At the vdW-DF2 level, SiH3(NEt2) adsorbed on bare Co(0001) (coverage 1.19 per nm², intact) (remark: partly dissociated, with a bond stretched by over 18%; at best metastable, as a reacted form is lower in r2SCAN+rVV10) shows a shortest Si_ads–Co_surf bond distance of 2.33 angstrom. At the rev-vdW-DF2 level, SiH$_{3}$SiH$_{2}$ adspecies on the Si termination of CoSi$_{2}$(111) (remark: a bond is so stretched that an adsorbate may be little more than its pieces) shows a smallest bond length between Si of the adsorbate and Co of the surface of 2.32 angstrom, a shortest Si_ads–Si_surf distance of 2.46 angstrom, a smallest bond length between H of the adsorbate and Co of the surface of 1.57 angstrom, a smallest bond length between H of the adsorbate and Si of the surface of 1.78 angstrom, an internal Si-H bond length of the adsorbate of 1.50 angstrom and a d_Si–Si of the adsorbed species of 2.53 angstrom. At the rev-vdW-DF2 level, Co/Si-terminated CoSi(100) with adsorbed SiH$_{2}$Cl shows a smallest bond length between Si of the adsorbate and Co of the surface of 2.24 angstrom, a shortest Si_ads–Si_surf distance of 2.73 angstrom, a smallest bond length between H of the adsorbate and Co of the surface of 1.59 angstrom, a smallest bond length between Cl of the adsorbate and Co of the surface of 2.46 angstrom, a longest Si-H bond length in the adsorbate of 1.74 angstrom and an internal Si-Cl bond length of the adsorbate of 2.28 angstrom.